a-InGaZnO (In:Ga:Zn = 3:2:1), O atom (neighbours Zn at 2.09 Å (which has 4 O), In at 2.13 Å (6 O), In at 2.15 Å (5 O), In at 2.23 Å (6 O); 3.03 Å from the defect) at interstitial H (charge -1; as H on metal; nearest metals Zn at 1.7 Å, In at 2.0 Å, Ga at 3.0 Å, In at 3.3 Å and Zn at 3.4 Å) by r2SCAN (remark: not checked against measurements; a learned potential made the glass; usually not the lowest form at this charge; includes a lasting rearrangement of the glass; without the cell's charged background, about 0.2 eV higher per unit of positive charge; with the core hole its sign may differ) => O 1s BE shift (initial state only) vs. mean O BE of the defect-free film -0.49 eV, O 1s BE shift (initial state only, same atom, defective minus pristine) -0.40 eV